First-principles data

Task: estimate the r2SCAN+rVV10 result for tetragonal Au₂Se in P4/nmm (T/K = 300).
Answer: lattice thermal conductivity κL of an individual 100 nm crystallite along the a axis 1.6 W/mK, single-grain lattice thermal conductivity κl (b axis, 100 nm grain) 1.6 W/mK and c-axis lattice thermal conductivity of a single 100 nm grain 0.41 W/mK

Task: estimate the r2SCAN meta-GGA result for monoclinic RuSbO₄ in P2₁/c (remark: without LO-TO splitting).
Answer: highest-frequency Γ mode without LO–TO splitting 731 cm-1

Q: What does r2SCAN+U and HSE06 give for RbV5S8 in Cm (remark: signs depend on the cell's orientation)?
A: The piezoelectric stress coefficient e11 is 0.89 C m⁻², the piezoelectric stress coefficient e12 is 0.86 C m⁻², the piezoelectric stress coefficient e13 is 0.45 C m⁻², the piezoelectric stress coefficient e14 is 0.11 C m⁻², the piezoelectric stress coefficient e15 is 0.17 C m⁻² and the piezoelectric stress coefficient e16 is -0.07 C m⁻².

Task: estimate the r2SCAN meta-GGA result for monoclinic CuPrS₂ in P2₁/c (T/K = 300).
Answer: lattice thermal conductivity 1.2 W/mK, lattice thermal conductivity κ_pure of isotopically pure material 1.2 W/mK, phonon thermal conductivity κph in grains of size 100 nm 0.93 W/mK, thermal diffusivity α (lattice only) 0.63 mm²/s, heat capacity at constant volume (Cv) 1.90 MJ/(m³ K) and anharmonic linewidth/frequency (heat-capacity-weighted, %) 6.5

Task: estimate the r2SCAN meta-GGA result for EuOF in R-3m (at 300 K).
Answer: median mean free path of heat-carrying phonons 31 nm, median group velocity of heat-carrying phonons 2.7 km/s and median lifetime of heat-carrying phonons 9.8 ps

Task: estimate the HSE06 + SOC result for p-type transport in orthorhombic Ga₄SrO₇ in Pmn2₁.
Answer: thermopower at 900 K for a doping level of 1e+18 cm⁻³ 817 μV K⁻¹, thermopower at 900 K for a doping level of 1e+19 cm⁻³ 619 μV K⁻¹, thermopower at 900 K for a doping level of 1e+20 cm⁻³ 420 μV K⁻¹ and thermopower at 900 K for a doping level of 1e+21 cm⁻³ 221 μV K⁻¹

Q: What does HSE06 + SOC give for p-type transport in defect chalcopyrite Ga₂MgSe₄?
A: The thermopower at 300 K for a doping level of 1e+18 cm⁻³ is 564 μV K⁻¹, the thermopower at 300 K for a doping level of 1e+19 cm⁻³ is 367 μV K⁻¹, the thermopower at 300 K for a doping level of 1e+20 cm⁻³ is 182 μV K⁻¹ and the thermopower at 300 K for a doping level of 1e+21 cm⁻³ is 63 μV K⁻¹.

Task: estimate the r2SCAN meta-GGA result for Sr3SmRhO6 in R-3c (remark: 4f levels left out).
Answer: E_above_hull 0.0 meV atom⁻¹ and ρ 6.38 g/cm3

Q: What does r2SCAN + SOC give for conduction electrons in rhombohedral ordered Ga₁.₅Al₀.₅O₃ in R3̄?
A: The thermopower at 300 K for a doping level of 1e+18 cm⁻³ is -337 μV K⁻¹, the thermopower at 300 K for a doping level of 1e+19 cm⁻³ is -155 μV K⁻¹ and the thermopower at 300 K for a doping level of 1e+20 cm⁻³ is -43 μV K⁻¹.

Task: estimate the r2SCAN meta-GGA result for tetragonal Cr₂YSi₂ in I4/mmm.
Answer: average vibrational frequency of the yttrium atoms 150 cm-1, average vibrational frequency of the chromium atoms 210 cm-1 and average vibrational frequency of the silicon atoms 308 cm-1

Q: What does r2SCAN meta-GGA give for orthorhombic VLiRb₂O₄ in Cmc2₁?
A: The isochoric specific heat capacity (298 K) is 0.533 J g⁻¹ K⁻¹.

Q: What does r2SCAN meta-GGA give for CaCu2O4 in I41/a (remark: without LO-TO splitting)?
A: The highest-frequency Γ mode without LO–TO splitting is 688 cm-1.